Within r²SCAN with HSE06 band edges, a substitutional selenium impurity at the fluorine site in CaF2 (calcium difluoride) (space group Fm-3m, No. 225) (remark: a further charge may be stable; this method missed its lab check) is found to have a lowest stable charge state of -1 e.
Within rev-vdW-DF2, SiI2CH3 on (131)-oriented C54 TiSi2 with a mixed Si/Ti terminating layer (crystal axes chosen so that a < b < c) (remark: some starts fell apart, so it may be short-lived) is found to have a smallest bond length between Si of the adsorbate and Ti of the surface of 2.52 Å, a shortest Si_ads–Si_surf distance of 2.89 Å, a smallest bond length between I of the adsorbate and Ti of the surface of 2.72 Å, a C–H bond distance in the adsorbate of 1.10 Å, a C–Si bond distance in the adsorbate of 1.89 Å and a r_max(Si–I), adsorbate-internal bonds of 2.90 Å.
Within hybrid DFT (HSE06), interstitial C close to the interface of a nitrided SiO2 layer on 4H-SiC(11-20) (5.3 Å from interface 2 in the amorphous SiO2 layer, with 1 O and 1 Si nearest neighbors at charge +2 versus 1 O and 2 Si at charge -1) (remark: one site in one model) is found to have a spin-only total magnetic moment of the supercell, charge state +1 of 1 Bohr magnetons, a nearest-neighbor distance of the C atom, to O, charge state +1 of 1.164 Å, a q_IAO(C), charge state +1 of -0.02 e and a Hirshfeld spin moment of the O atom carrying the most spin, charge state +1 of 0.40 Bohr magnetons.
Within B3LYP-D4/C-PCM with no outer waters, the neutral complex [Ba(H2SiO4)(H2O)8] in water (distorted capped square antiprismatic, singlet, ligand bound by 1 O, protonated at O ×2; ligand, in any protonation state: silicate) is found to have an O–H distance for the bond involving the most positive hydrogen atom of 0.969 Å, a zero-point vibrational energy (ZPVE) of 586.6 kJ mol⁻¹ and a coordination number of Ba of 9.
Within r²SCAN+rVV10, the etch step *La + *OH + HCl(g) → *La-Cl + H2O(g) (HCl turning OH into H2O) on hydroxylated hexagonal La2O3(0001), with 10.0 OH per nm² (1.20 nm² cell) (remark: not checked against measurements; includes a rearrangement after desorption; the surface has many forms, and lower ones may exist; the surface is metastable, as it has a lower form) is found to have a desorption energy of the gas-phase product of 0.38 eV.
A substitutional manganese impurity at the gallium site adjacent to a substitutional zinc impurity at the gallium site in GaN (gallium(III) nitride) (charge -1, spin 2, about Cs symmetry, nucleus: Ga with 4 N at 1.95 Å, 3.2 Å from the atom with the most spin, mean of 2 alike) was studied in PBEsol on HSE06 geometries (remark: the isotropic part lacks core polarization), where its Fermi contact term for ⁶⁹Ga equals 12.4 MHz and its ⁶⁹Ga anisotropic hyperfine parameter b (A∥ = a + 2b) equals 0.75 MHz.
Within hybrid DFT (HSE06), a substitutional carbon impurity at the oxygen site adjacent to a substitutional lanthanum impurity at the hafnium site in HfZrO4 (hafnium zirconate) (space group Pc, No. 7) (polar orthorhombic phase, Hf and Zr in alternate (001) planes, charge 0, spin 1/2, on the O site with 2 Hf and 2 Zr at a mean 2.19 Å, about C1 symmetry, nucleus: O with 2 Hf at 2.13 to 2.24 Å and 2 Zr at 2.17 to 2.41 Å, 2.55 Å from the atom with the most spin) (remark: this charge is never the stable one) is found to have a ¹⁷O HFC principal value Aii (lowest in magnitude) of -10.5 MHz, an oxygen-17 hyperfine interaction tensor eigenvalue with the middle absolute value of -10.7 MHz, an oxygen-17 hyperfine interaction tensor eigenvalue farthest from zero of -31.3 MHz and a core contribution to the ¹⁷O Fermi contact term of 5.30 MHz.
Si2Cl6 on Co/Si-terminated CoSi(100) with 6.8 preadsorbed Cl atoms/nm² (supercell area of 1.17 nm²) was studied in rev-vdW-DF2, where its q_Bader(ads) equals 0.01 e, its change in work function due to adsorption equals -0.07 eV and its highest harmonic wavenumber of the adsorbate equals 591 1/cm.
gaseous W(CO)5(py)⁺ (doublet, cation of: pentacarbonyl(pyridine)tungsten) was studied in ωB97X-D3(BJ), where its highest Hirshfeld spin population on one carbonyl ligand equals 0.14 and its stockholder spin population of the pyridine ligand equals 0.05.
Within RPBE//rev-vdW-DF2, SiHI3 adsorbed on Co/Si-terminated CoSi2(110) (remark: the same calculation in rev-vdW-DF2 missed its lab check; some starts fell apart, so it may be short-lived) is found to have an E_ads (negative if bound) of 0.19 eV and an energy of formation from HI(g), SiH4(g) and H2(g) of -1.62 eV.
the aqueous-phase oxidation of Ga(OH)2(H2O)-PH2 (a cluster representing GaP) at the Ga-P bond by the HO2⁻ ion (extra explicit H2O: 3, etchant: 1 mol/L, reaction type: multistep oxidation) was studied in r²SCAN-D4/SMD//B3LYP-D4 (remark: this method missed its lab check; the metal has fewer neighbors than in many solids, so may react far more easily than its film; the metal may hold too few waters; ωB97M-V's barriers on metals are below measured ones), where its largest free energy barrier at 25 °C measured from the reactants or any preceding minimum equals 63.9 kJ mol⁻¹ and its log10 of the per-bond transition state theory rate in s⁻¹ at 25 °C in 1 M etchant equals 1.6.
The ligand transfer O* + Hacnac → O-H* + acnac* (acnac = 4-iminopent-2-en-2-olate), which hands acnac to a top Al atom (originally bonded to 3 O) on bare amorphous Al2O3 (1.11 nm² cell) was studied in transition-state theory on r²SCAN+rVV10 (remark: not checked against measurements; one patch of a glass that a learned potential made), where its lg(k/s⁻¹) at 150 °C, reactant already adsorbed equals 12.0.